First-principles data

r2SCAN+rVV10 predicts that R-3m RbLuS2 (0001) covered by P4_132 Ta3Al2C (110) (remark: this method failed a lab check: work of separation) has an interfacial work of separation of 0.415 J/m^2.
r2SCAN+rVV10 gives I4_1/a HfGeO4 (112) covered by P6_3/mmc Tl (0001) (remark: this method failed a lab check: work of separation) an interfacial work of separation of 1.12 J/m^2.
r2SCAN+rVV10 predicts that Fm-3m NaBr (100) covered by F-43m ZnS (110) has an interfacial work of separation of 0.212 J/m^2, a smallest cross-interface atomic separation of 2.60 Å and an interface dipole (ID) of 0.472 eV.
r2SCAN+rVV10 gives bilayer TaPd2Te2 (remark: this method failed a lab check: work of separation) a work of adhesion of 0.369 J/m^2.
r2SCAN+rVV10 gives P6_3mc ZnO (0001)A covered by P-3m1 SnSe2 (0001) an interfacial work of separation of 0.469 J/m^2, a smallest cross-interface atomic separation of 2.82 Å and an interface dipole (ID) of 0.131 eV.
r2SCAN+rVV10 predicts that I-42d ZnGeP2 (101) covered by C2/m Al2O3 (100) has an interfacial work of separation of 0.399 J/m^2, a smallest cross-interface atomic separation of 2.00 Å and an interface dipole (ID) of -0.360 eV.
r2SCAN+rVV10 gives R3m GeTe (11-20) covered by I-42d MgSiAs2 (001) an interfacial work of separation of 0.848 J/m^2, a smallest cross-interface atomic separation of 2.41 Å and an interface dipole (ID) of 0.226 eV.
r2SCAN+rVV10 gives Fm-3m CoSi2(111) on I4/m Ga2Te5(101) (remark: this method failed a lab check: work of separation) an interfacial work of separation of 1.08 J/m^2.
r2SCAN+rVV10 gives Pnma Ba3GeO (010) covered by Pm-3m Sr3BiN (110) an interfacial work of separation of 1.21 J/m^2, a smallest cross-interface atomic separation of 2.52 Å and an interface dipole (ID) of 0.00114 eV.
r2SCAN+rVV10 predicts that P63/mmc Mg(0001) on Cmc21 Mg2PN3(100) (remark: this method failed a lab check: work of separation) has an interfacial work of separation of 1.00 J/m^2.
r2SCAN+rVV10 gives Pm-3m BaSnO3 (100) covered by P6_3/mmc AgAlO2 (10-10), lattice match 2 an interfacial work of separation of 0.993 J/m^2, a smallest cross-interface atomic separation of 2.03 Å and an interface dipole (ID) of 0.494 eV.
r2SCAN+rVV10 gives P63/mmc MgMoN2(10-10) on P63mc AlN(10-10) an interfacial work of separation of 1.27 J/m^2, a smallest cross-interface atomic separation of 2.30 Å and an interface dipole (ID) of 0.0140 eV.
r2SCAN+rVV10 gives P6/mmm LaZn5 (0001) covered by Fm-3m Au (111), lattice match 2 an interfacial work of separation of 3.06 J/m^2, a smallest cross-interface atomic separation of 2.49 Å and a contact potential difference Φ(Au) − Φ(LaZn5) of 0.452 eV.
r2SCAN+rVV10 predicts that P-6m2 TaN(10-10) on I-42d AgInS2(110), fit 3 (remark: this method failed a lab check: work of separation) has an interfacial work of separation of 0.376 J/m^2.
r2SCAN+rVV10 gives Pnma SrCaGe (001) covered by Pmmn Cu3Sn (100) (remark: this method failed a lab check: work of separation) an interfacial work of separation of 1.40 J/m^2.
r2SCAN+rVV10 predicts that C2/m Ga2O3 (100) covered by Fm-3m PbS (100) has an interfacial work of separation of 0.563 J/m^2, a smallest cross-interface atomic separation of 2.74 Å and an interface dipole (ID) of -0.771 eV.